Task: estimate the v2-sregTM result for SnHfO3 [R3m].
Answer: calculated minimum direct energy gap 2.779 eV

Task: estimate the HSE result for CaCdSi2N4 [I-4] (at the lattice parameters of CaZnSi2N4).
Answer: calculated minimum direct energy gap 4.569 eV

Task: estimate the HSE result for BaCdS2O8 [R-3] (at the lattice parameters of BaMgS2O8).
Answer: calculated minimum direct energy gap 7.037 eV

In experiments on As2Te3 (monoclinic, C2/m), the band gap is 1.0 eV (0 K).
Q: What does HISS give for rhombohedral As2Te3?
A: The calculated minimum direct energy gap is 0.612 eV.

Q: What does HSE give for CsI2 [C2/m]?
A: The calculated minimum direct energy gap is 2.630 eV.

Task: estimate the GW (G₀W₀@r2SCAN) result for ScPO4 [Cmmm].
Answer: calculated minimum direct energy gap 3.555 eV

Q: What does HSE give for Pb4MgS5 [R-3m] (0.5 GPa)?
A: The calculated minimum direct energy gap is 1.034 eV.

Task: estimate the HSE result for GeSb2Se4 [R-3m] (uniaxially strained by -0.75% along [0001]).
Answer: calculated minimum direct energy gap 0.369 eV